Simulation summary

## (101) surface of α-cristobalite SiO<sub>2</sub> with 4.9 Q³ silanols/nm², band of the O-H stretch of hydrogen-bonded OH bonded to Mo (one mode per cell) at the reacting site after the step O-MoOCl3* + H2O → O-MoOCl2(OH)* + HCl (earlier: MoOCl4 binds at O-H and loses Cl as HCl), A<sub>cell</sub> = 1.6 nm²
PBEsol results
remark: not checked against measurements; the product may have lower forms
I<sub>IR</sub> per cell (E ⊥ surface): 290 km/mol

## aqueous conversion of [Co(NO3)2(H2O)4]⁺ (octahedral, singlet, ligand bound by 2 O) to [Co(NO3)2(H2O)3]⁺ (octahedral, singlet, ligand bound by 3 O), balanced by liquid water; ligand, in any protonation state: nitrate
PBE0-D3(BJ)/SMD//B3LYP-D4 with no outer waters results
remark: not checked against measurements
ΔG° at 25 °C: 10.0 kJ mol⁻¹

## NbSi2 (P6222), B trapped at a vacancy of Si
r²SCAN+rVV10 on rescaled r²SCAN geometries results
remark: not checked against measurements
log₁₀ c<sub>v</sub> for 50% B trapping at 100 °C (c<sub>v</sub> in vacancies per host atom): -26.3
log₁₀ c<sub>v</sub> for 50% B trapping at 400 °C (c<sub>v</sub> in vacancies per host atom): -15.2
log₁₀ c<sub>v</sub> for 50% B trapping at 800 °C (c<sub>v</sub> in vacancies per host atom): -10.1

## initially bare W(110), after adding 14.2 F per nm², one impact of a neutral 25 eV Ar atom, incident along the normal, aimed at a point 0.1 Å from the middle of the widest gap between the top atoms, on a line that passes 1.92 Å from F 1.6 Å above the top and 1.74 Å from F 1.2 Å above the top, slab at 0 K, at the moment of the greatest force on the projectile
r2SCAN results
remark: not checked against measurements; one trajectory, not a mean
potential energy relative to the slab at rest and the projectile at infinity: 16.74 eV

## non-crystalline In–Ga–Zn oxide with [In]:[Ga]:[Zn] = 2:3:1, O atom (neighbours Ga at 1.82 Å (which has 3 O), Zn at 1.97 Å (4 O), In at 2.26 Å (6 O); 1.74 Å from the defect) at an O vacancy (charge 0; the missing O was bonded to 1 In, 1 Ga and 1 Zn; nearest metals Ga at 1.4 Å, Zn at 2.0 Å, In at 2.0 Å, In at 3.3 Å and Zn at 3.4 Å), broadened by 1 eV, energy scale aligned to the experimental peak of ZnO
r²SCAN with a full core hole results
remark: such values missed their lab check; a learned potential made the glass
O K-edge absorption onset at a cross section of 0.25 Mb: 531.46 eV
center of gravity of the O K-edge absorption from 528 to 548 eV: 538.47 eV
O K-edge NEXAFS peak position (1st of 3): 532.7 eV
hν at the 2nd of 3 O K-edge absorption maxima: 534.6 eV
photon energy at the 3rd of 3 O K-edge absorption maxima: 541.0 eV

## breaking of the Ge-O bond in a cluster model of GeO<sub>2</sub>, Ge(OH)<sub>3</sub>-OGe(OH)<sub>3</sub>, on reaction with F⁻ in the aqueous phase, plus 2 explicit H2O, etchant conc. 1 M, proceeding associatively
ωB97M-V/C-PCM//B3LYP-D4 results
remark: this method missed its lab check; the change with temperature is unreliable
log10 of the pseudo-first-order Eyring rate constant per bond in s⁻¹ at 80 °C and 1 mol/L etchant: 4.2

## antipolar orthorhombic (Pbca) HfO2 with Tm on 12.5% of the cation sites and compensating vacancies on 3.12% of the O sites, stress-free, one quasi-random Hf28Tm4O62 cell
r2SCAN results
remark: not checked against measurements
shortest axis of the pseudocubic unit cell: 5.049 Å
intermediate axis length of the pseudocubic unit cell: 5.117 Å
longest pseudocubic lattice parameter: 5.249 Å

## cubic IrAl (Pm-3m), V_Ir–Ar complex, Ar adjacent to 8 Al and 6 Ir, E<sub>f</sub>(vacancy) included, reference states: Ar gas for the solute, pure Ir for the removed atom
RPBE on rescaled r²SCAN geometries results
remark: not checked against measurements; the real crystal is probably full of vacancies, unlike this ideal one
solution energy without ZPE correction: 8.34 eV
ΔE<sub>sol</sub> (with r2SCAN ZPE correction): 8.38 eV

## As vacancy with added H near the interface of Al<sub>2</sub>O<sub>3</sub> on cation-terminated In<sub>0.5</sub>Ga<sub>0.5</sub>As(001), 7.9 Å from interface 1 into the In<sub>0.5</sub>Ga<sub>0.5</sub>As, whose upper (001) face is cation-terminated and abuts Al<sub>2</sub>O<sub>3</sub>
HSE06 results
remark: one site in one model
total spin magnetization in charge state +1: 1 μB
nearest-neighbor distance of the H atom, to Ga, charge state +1: 1.614 Å
IAO partial charge on H (charge state +1): -0.13 e
largest Hirshfeld-projected spin on any one atom, an In atom, charge state +1: 0.21 μB

## amorphous oxide of Ga and Zn in the atomic ratio 1:2, O atom (bonded to 3 Zn; 3.05 Å from the defect) at an O vacancy holding two H (charge +2; as one H on metal and a hydroxyl; the missing O was bonded to 1 Ga and 3 Zn; nearest metals Zn at 1.7 Å, Zn at 2.0 Å, Zn at 2.9 Å, Ga at 3.0 Å and Zn at 3.1 Å)
r2SCAN results
remark: such values missed their lab check; a learned potential made the glass; includes a lasting rearrangement of the glass; the sign means little, as η is near 1
¹⁷O quadrupole coupling C_Q (eQV_zz/h): -4.06 MHz
quadrupolar asymmetry: 1

## amorphous Ga-Zn oxide (Ga:Zn = 1:5), O atom (bonded to 1 Ga and 2 Zn; 3.94 Å from the defect) at an O vacancy holding one H (charge -1; as H on metal; the missing O was bonded to 4 Zn; nearest metals Zn at 1.6 Å, Zn at 1.8 Å, Zn at 1.8 Å, Zn at 2.5 Å and Zn at 3.4 Å)
LAK on r²SCAN geometries results
remark: such values missed their lab check; a learned potential made the glass; metals trap two of the electrons, and in HSE06 such forms are almost never as stable as charge +1
¹⁷O quadrupole coupling C_Q (eQV_zz/h): -4.54 MHz

## Si<sub>3</sub>H<sub>8</sub>* → SiH<sub>3</sub>SiHSiH<sub>3</sub>* + H* on the Sc/Si-terminated ScSi(010) surface (lattice constants c < a < b)
RPBE//rev-vdW-DF2 results
remark: not checked against measurements
reaction energy at infinite separation of the adsorbed species: -0.34 eV

## monoclinic HfO2 (P21/c), Si on Hf's site next to W on Hf's site, charge -2, spin 1, about C1 symmetry
r²SCAN on HSE06 geometries results
remark: may be spin-contaminated
total spin-up minus spin-down population of the Hf atoms: 0.07 electrons
total spin-up minus spin-down population of the O atoms: 0.31 electrons
total spin-up minus spin-down population of the Si atoms: -0.59 electrons
total spin-up minus spin-down population of the W atoms: 2.21 electrons

## hafnon (HfSiO<sub>4</sub>), P incorporated on the Si sublattice next to antisite Si on the Hf sublattice, charge 0, spin 1/2, about C1 symmetry, nucleus: O with 1 Si at 1.62 Å and 1 Hf at 2.18 Å, 2.3 Å from the atom with the most spin
DD-PBE0 on HSE06 geometries results
isotropic ¹⁷O hyperfine constant A<sub>iso</sub>: -114 MHz
anisotropic ¹⁷O hyperfine coupling constant b (A∥ = a + 2b): -9.18 MHz
oxygen-17 quadrupole coupling constant (QCC): 3.35 MHz
local spin population from Voronoi analysis: 0.072 electrons

## amorphous oxide of In and Ga in the atomic ratio 2:1, O atom (bonded to 4 In; 2.62 Å from the defect) at an O vacancy holding one H (charge +1; as H on metal; the missing O was bonded to 4 In; nearest metals In at 2.2 Å, In at 2.2 Å, In at 2.4 Å, In at 2.6 Å and In at 3.6 Å)
r2SCAN results
remark: not checked against measurements; a learned potential made the glass; without the cell's charged background, about 0.2 eV higher per unit of positive charge; with the core hole its sign may differ
O 1s XPS binding energy shift (initial-state approximation) referenced to the mean of all O sites in the defect-free film: 0.05 eV
initial-state ΔBE(O 1s) vs. the same atom without the defect: 0.28 eV

## tetragonal SnO<sub>2</sub> (P4<sub>2</sub>/mnm), rutile-type structure, shear on (001) along [010], other stresses relaxed
r2SCAN results
shear component of the Cauchy stress at an imposed shear strain of 1.4%: 1.38 GPa
shear component of the Cauchy stress at an imposed shear strain of 3.5%: 3.47 GPa
shear component of the Cauchy stress at an imposed shear strain of 7%: 6.87 GPa
shear component of the Cauchy stress at an imposed shear strain of 10.5%: 10.1 GPa
shear component of the Cauchy stress at an imposed shear strain of 14%: 13.1 GPa
shear component of the Cauchy stress at an imposed shear strain of 17.5%: 15.8 GPa

## an extra Bi atom in amorphous NbN, relaxed from the largest voids, mean over sites
r2SCAN results
remark: not checked against measurements; a learned potential made the glass; the glass settled further at some sites
heat of solution relative to bulk Bi: 2.55 eV

## the gas-phase oxidative addition CoCl2 + HI → CoHCl2I
r²SCAN-D4//ωB97X-D3(BJ) results
remark: the same calculation in ωB97M-V missed its lab check on transition metals' reaction enthalpies; spin-contaminated; a species has a lower, rearranged form
enthalpy change of the reaction at 298 K: 84.5 kJ mol⁻¹

## clean Si(001)-2×1, strained by +1.5% in its plane, neutral P atom on Si's site, lateral cell size 2.44 nm²
rev-vdW-DF2//r²SCAN+rVV10 results
remark: r2SCAN+rVV10 missed its lab check; the reference's carrier lies at the surface, so it depends on that one's depth
segregation energy from the ninth atomic layer to the top atomic layer (negative if favourable): -0.90 eV
segregation energy from the ninth atomic layer to the second atomic layer, negative if favorable: -0.33 eV
ΔE<sub>seg</sub>, 9th-to-3rd-layer inter-row site, negative = favorable: 0.02 eV
ΔE<sub>seg</sub>, 9th-to-3rd-layer under-row site, negative = favorable: -0.40 eV
ΔE<sub>seg</sub>, 9th-to-4th-layer inter-row site, negative = favorable: -0.04 eV
E(layer 4, under a dimer row) − E(layer 9), negative if favorable: -0.47 eV

## rutile TiO<sub>2</sub> with 1 Al_Ti and 1 H_i per 8-f.u. cell, most stable configuration found, (101)-oriented film pseudomorphic on RuO<sub>2</sub>, P1 symmetry
r²SCAN+rVV10 results
remark: not checked against measurements; for one orientation of the dopants; the film keeps a shear from its dopants' order
in-plane strain ε<sub>∥</sub> applied via the basal lattice parameter (> 0 for tension): -2.46 %
in-plane strain imposed via lattice parameter c (positive = tensile): 5.56 %

## Ir(111) surface with a 1/4 ML (2×2) oxygen overlayer in fcc hollow sites, Si atom (bonded to C and 3 Cl) of intact adsorbed SiMeCl3, 0.98 nm⁻² coverage
PBEsol ΔSCF on r²SCAN+rVV10 geometries results
remark: not checked against measurements; at best metastable, as a reacted form is lower
core-level Si 2p3/2 binding-energy shift (relative to Si bonded to C and 3 Cl in gaseous SiMeCl3, after adding the adsorbate-free surface's work function): -0.95 eV

## surface step CH<sub>2</sub>C(O)CHCC* + O* → CHC(O)CHCC* + OH* on the (100) face of rhodium
optB88-vdW//rev-vdW-DF2 results
remark: not checked against measurements
reaction energy at infinite separation of the adsorbed species: 0.36 eV

## non-crystalline In–Ga–Zn oxide with [In]:[Ga]:[Zn] = 4:1:1, In atom (bonded to 5 O; 3.33 Å from the defect) at an O vacancy (charge 0; the missing O was bonded to 2 In and 1 Ga; nearest metals Ga at 1.6 Å, In at 1.8 Å, In at 2.5 Å, In at 3.3 Å and In at 3.5 Å)
HSE06 on r²SCAN geometries results
remark: such values missed their lab check, which had only other elements; a learned potential made the glass
indium-115 quadrupolar coupling C_Q: -252 MHz

## TaP (I41md), free-standing 1.83 nm thick (100) film, 11 atomic layers, 300 K, current along [010]
PBEsol + non-self-consistent spin-orbit coupling on rescaled r²SCAN geometries results
remark: not checked against measurements; functionals differ widely on its moments
G<sub>ball</sub>/W (ΔE<sub>F</sub> = -0.2 eV): 6.19 G₀/nm
G<sub>ball</sub>/W (ΔE<sub>F</sub> = -0.1 eV): 4.38 G₀/nm
G<sub>ball</sub>/W (ΔE<sub>F</sub> = +0.1 eV): 2.93 G₀/nm
G<sub>ball</sub>/W (ΔE<sub>F</sub> = +0.2 eV): 3.14 G₀/nm

## adsorbate-free Ti(0001) surface, ordered monolayer of the thiol C4H10S (R-SH → RS* + ½ H2, R = butyl), molecules packed at 4.49 per nm², 1 to a cell
rev-vdW-DF2 results
remark: not checked against measurements; r2SCAN+rVV10's magnetism here may be an artefact
bare-surface work function Φ<sub>0</sub>: 4.58 eV

## zinc blende GaN co-doped with 8.33% Ca and 4.17% Nb on the cation sites, zero external stress, random alloy modelled by one Ga<sub>42</sub>Ca<sub>4</sub>Nb<sub>2</sub>N<sub>48</sub> SQS
r²SCAN+rVV10 results
cell volume normalized per cation site: 23.80 Å3

## the reaction SiH(CH3)3* → Si(CH3)3* + H* on Ru(0001) precovered with 2.5 acac per nm², 1.59 nm² cell, acac: acetylacetonate
harmonic transition-state theory on r²SCAN+rVV10//rev-vdW-DF2 results
remark: the same calculation in rev-vdW-DF2 missed its lab check on clean surfaces' barriers; the barrier may be far too high, as the top wasn't joined to the reactant; any barrier to entering the layer is left out; no saddle, as the path falls straight to the products; may be too fast, as any rise to the separated fragments isn't counted
log10 γ (reaction probability per gas-phase collision with the surface, no blocking by the layer, 300 °C): -2.2

## cubic SrTiO3 (Pm-3m) with H on 4.17% of the O sites (2.1×10²¹ cm⁻³), periodic array of neutral dopants, at the undoped r2SCAN lattice, no spin-orbit coupling
r2SCAN results
remark: not checked against measurements
VBM shift upon doping, with host-core alignment: -0.099 eV
unfolded spectral weight of the valence band maximum: 79 %
hydrogen character of the valence band edge: 0.0 %
ΔE<sub>CBM</sub> (doped minus undoped, host cores aligned): 0.162 eV
unfolded weight at the conduction band edge E<sub>c</sub>: 99 %
percentage contribution of hydrogen to the conduction band minimum (CBM): 0.0 %

## N vacancy complexed with added oxygen near the interface of a Si<sub>2</sub>N<sub>2</sub>O film with its Si(001) substrate, distance from interface 1 into the Si: 0.2 Å
HSE06 results
remark: one site in one model; includes a wider rearrangement of the stack; this method missed its lab check
E<sub>t</sub> − E<sub>v</sub> (0/-1), Si: 1.13 eV

## intermediate in the aqueous oxidation of the Ge-Ge bond of Ge(GeH3)2(OH)-GeH3 (a cluster model of germanium) by H2O2 with HF, 3 further explicit waters, etchant at 1 mol/L, its parts already together, multistep oxidation; at this point: adduct
B3LYP-D4/C-PCM results
length of the Ge–Ge bond to the leaving group: 2.443 Å

## interstitial O near the SiO<sub>2</sub>/Si(111) interface, located 2.9 Å inside the amorphous SiO<sub>2</sub> layer from interface 1, coordinated by 1 O + 1 Si at charge 0 and by 2 Si at charge -2
HSE06 results
remark: one site in one model; includes a wider rearrangement of the stack; this method missed its lab check
Hubbard U of the defect level, U_eff, with q = -1 as the middle charge state: -0.96 eV

## short-circuited WN(0001)/ZrO<sub>2</sub>(001)/WN(0001) capacitor with a polar Pca2_1 film and N-terminated electrodes, monodomain ferroelectric 8 cation layers thick, NiAs-phase WN strained to be commensurate with it, sharp interfaces, zero of polarization at cubic fluorite
PBEsol on r²SCAN+rVV10 geometries results
remark: the same calculation in r2SCAN+rVV10 missed its lab check; the electrode is strained by up to 6.8%; an electrode reconstructed; includes any change in the interface's bonding
electron barrier change ΔΦ<sub>n</sub> upon polarization switching (away from the electrode minus toward it): -1.97 eV